First-principles data

| Compound | System | Functional | Result |
|---|---|---|---|
| post-abstraction complex for NbF₅ + CH₃ → NbF₄ + CH₃F (gas phase) | calculated as a doublet | ωB97X-D3(BJ) | S_rel (298 K, 1 bar, separated reactants as zero) -103.2 J/(mol K); Hirshfeld group charge Q of the atoms originating from the first reactant -0.23 e; fragment spin population of reactant 1 1.00 |
| prereactive complex in the gas-phase abstraction reaction of HfF₄ with SiH₃ forming HfF₃ and SiH₃F | calculated as a doublet | ωB97X-D3(BJ) | S_rel (298 K, 1 bar, separated reactants as zero) -116.2 J/(mol K); length of the extra hafnium-silicon bond connecting the two reaction partners 3.19 angstrom; Hf-Si MBO (additional reactant–reactant bond) 0.19; Hirshfeld group charge Q of the atoms originating from the first reactant -0.15 e; fragment spin population of reactant 1 0.24 |
| the reactant complex of the gas-phase ligand exchange Ru(C2H5)Cp(CO)2 + AlI3 → RuCpI(CO)2 + Al(C2H5)I2 | singlet | ωB97X-D3(BJ) | S_rel (298 K, 1 bar, separated reactants as zero) -188.5 J/(mol K); length of the extra oxygen-aluminum bond connecting the two reaction partners 1.97 angstrom; O-Al MBO (additional reactant–reactant bond) 0.50; Hirshfeld group charge Q of the atoms originating from the first reactant 0.24 e |
| prereaction complex for the ligand exchange TaF₅(g) + Al(CH₃)₂Cl(g) → TaClF₄(g) + Al(CH₃)₂F(g) | spin-zero state | ωB97X-D3(BJ) | S_rel (298 K, 1 bar, separated reactants as zero) -183.3 J/(mol K); length of the extra tantalum-carbon bond connecting the two reaction partners 2.36 angstrom; Ta-C MBO (additional reactant–reactant bond) 0.64; Hirshfeld group charge Q of the atoms originating from the first reactant -0.05 e |
| intermediate formed when BF₃ undergoes gas-phase ligand exchange with AlCl₃ to yield BClF₂ and AlCl₂F | singlet state, old and new bonds both present | ωB97X-D3(BJ) | S_rel (298 K, 1 bar, separated reactants as zero) -154.3 J/(mol K); Hirshfeld group charge Q of the atoms originating from the first reactant -0.08 e |
| reactant complex of the gas-phase reaction Hf(CH3O)(MeCp)2(CH3) + SiH3OH → Hf(OSiH3)(MeCp)2(CH3) + CH3OH | singlet; second reactant: a molecular model of a lone silanol, in its smallest model; surface modeled: silica | ωB97X-D3(BJ) | S_rel (298 K, 1 bar, separated reactants as zero) -172.2 J/(mol K); Hirshfeld group charge Q of the atoms originating from the first reactant 0.12 e |
| prereaction complex for the ligand exchange WF₆(g) + AlH(CH₃)₂(g) → WHF₅(g) + Al(CH₃)₂F(g) | spin-zero state | ωB97X-D3(BJ) | S_rel (298 K, 1 bar, separated reactants as zero) -134.2 J/(mol K); Hirshfeld group charge Q of the atoms originating from the first reactant 0.20 e |
| the reactant complex of the gas-phase reaction CoCp(CO) + Si(NH2)4 → CoH(NHSi(NH2)3)Cp(CO) | triplet; second reactant: a molecular model of an amino group; surface modeled: silicon nitride | ωB97X-D3(BJ) | S_rel (298 K, 1 bar, separated reactants as zero) -153.9 J/(mol K); Hirshfeld group charge Q of the atoms originating from the first reactant -0.18 e; fragment spin population of reactant 1 1.95 |